| Compound | Symmetry | Case | Method | Result |
|---|---|---|---|---|
| tetragonal VWSn(110) slab | I4/mmm, no. 139 | film 6.7 angstroms in thickness | WC | average DOS within approximately ±0.2 eV of the Fermi level 0.916 states/eV per atom; spin polarization near the Fermi level -11.43 %; largest on-site spin moment 1.175 μB |
| hexagonal SrPtZn | P6_3/mmc, no. 194 | - | AM05 | average DOS within approximately ±0.2 eV of the Fermi level 0.399 states/eV per atom |
| B31 NiSi(001) slab | - | film 11.0 angstroms in thickness | PBEsol | average DOS within approximately ±0.2 eV of the Fermi level 0.387 states/eV per atom |
| Heusler MnPd2Sn(110) slab | - | film 4.5 angstroms in thickness | HSE06 | average DOS within approximately ±0.2 eV of the Fermi level 0.424 states/eV per atom; spin polarization near the Fermi level 3.23 %; largest on-site spin moment 4.557 μB |